{"compound": "titanium(III) nitride (TiN)", "space_group": "#225", "system": "periodically ordered alloy containing 1 B_N per 8 N lattice sites, neutral Ti8N7B cell of symmetry Fm-3m, in tension along [100], other stresses relaxed", "method": "r²SCAN", "lateral strain normal to both the tensile axis and [010] at 1% elongation [%]": -0.2, "lateral strain normal to both the tensile axis and [010] at 2.5% elongation [%]": -0.4, "lateral strain normal to both the tensile axis and [010] at 5% elongation [%]": -0.8, "lateral strain normal to both the tensile axis and [010] at 7.5% elongation [%]": -1.2, "lateral strain normal to both the tensile axis and [010] at 10% elongation [%]": -1.5, "lateral strain normal to both the tensile axis and [010] at 12.5% elongation [%]": -1.8}
{"compound": "hydroxylated (001) surface of anatase TiO₂, bearing 4.7 terminal OH groups per square nanometre", "system": "reaction O-H* + O-Ti(OtBu)3* → (O)2Ti(OtBu)2* + tBuOH (later ligand exchange; following O-H* + Ti(OtBu)4 → O-Ti(OtBu)3* + tBuOH; the grafted Ti is bonded to one O and one OH of the surface), 1.28 nm² surface cell", "method": "RPBE//r²SCAN+rVV10", "remark": "not checked against measurements", "E_rxn to fully separated products [eV]": 0.20, "energy change of reaction to the separated products at the most favorable site identified [eV]": -0.56, "reaction energy to the adsorbed products, before desorption [eV]": 0.19, "energy cost of desorbing the gaseous product from the surface [eV]": 0.01}